First-principles data

When In₂GeSe₄ in C2/m is calculated with r2SCAN+rVV10, the volume is 24.9 Å3/atom.
We ran r2SCAN+rVV10 on CsCl-type ScZn and found that its crystal density is 5.01 g/cm^3, its cohesive energy (E_coh) is 3.35 eV/atom and its electronic DOS g(EF) is 0.74 per eV per atom.